Calculated properties

DFT-LDA run on Sn₃Ge₆SeS₅Te₃ (P31m) finished: electron effective mass = 0.34 electron masses
MACE-MPA-0 (machine-learned potential) run on TiSiGe (Fdd2) finished: volume = 15.0 Å³ per atom
PW91 run on silver (0001) (R3̄m), 14.2 Å slab finished: surface energy = 0.90 J/m²; vs expt.: Ag (Fm-3m): mean surface energy 1.14 J/m² (crystal-vapour)
GGA-PBEsol run on AuBe (P2₁3), Vac_{Be}×, supercell of 32 atoms (remark: doubtful: the average over energy may be far from the value at the Fermi level itself, and can even change the other way) finished: density of states within about 0.4 eV of the Fermi level = 0.274 states/eV per atom
DFT-LDA run on Al₂GaB₃P₆ (Cm) (remark: doubtful: it includes the strain energy of another functional's geometry) finished: formation energy = -0.19 eV per atom
PBE+D3 run on KAg2AsO4 (I-42m), (100) surface, 14.7 Å film (remark: doubtful: it includes the strain energy of another functional's geometry) finished: surface energy = 0.50 J/m²
non-SCC DFTB+LJ (tight binding) run on 3R-MoS2 (R3m), sheet, 2 layers finished: computed band gap = 1.95 eV
r²SCAN run on tetragonal strontium nickel molybdate, N_{O} (4-fold site), dopant: N, 16.7% finished: net spin moment of the cell = 1 μB, largest spin moment on one atom = 0.944 μB
GGA-PBE run on Li₂Na₅AgO₄ (C2/m) (remark: doubtful: the cell and its end members may not have kept one structure) finished: energy of mixing from LiAg3O2 and LiNa3O2 in the Ibam structure = -53.65 meV/atom
PBE0@PBE run on K₄ZnAs₂ (112̄0) (R3̄m), 14.2 Å slab finished: ionization energy = 3.65 eV
GGA-PBE run on CrRu₂Si (Fm3̄m) (remark: not the ground state) finished: density of states within about 0.2 eV of the Fermi level = 0.239 states/eV per atom, mean Fermi velocity = 1.234 10⁵ m/s, spin polarisation near the Fermi level = 94.17 %, largest spin moment on one atom = 2.061 μB
r²SCAN run on Nb2AlC MAX phase (P63/mmc), (10-10) surface, 8.0 Å film finished: density of states within about 0.2 eV of the Fermi level = 0.595 states/eV per atom
GGA-PBE run on PdAl₂, slab cut parallel to the (111) plane, thickness of about 14 Å, with substitution of the outermost Al by Sc (remark: doubtful) finished: density of states within about 0.2 eV of the Fermi level = 0.717 states/eV per atom
DFT-LDA run on Ga6SeS5, Cd substituting for Ga (site 3 of 6) in a sheet, 1 in 18 finished: lattice constant a = 3.623 Å, lattice constant b = 18.81 Å, height between the outermost atoms = 4.774 Å, mean distance from the doped site to its 4 nearest neighbours = 2.483 Å, change in area per atom = 1.804 %
GGA-PBE run on 1T-HfSe2 (P-3m1), sheet, 3 layers finished: ionization energy = 5.47 eV
GGA-PBEsol run on thortveitite (scandium disilicate), (110) surface plane, 10.2 Å slab finished: ionization energy = 7.26 eV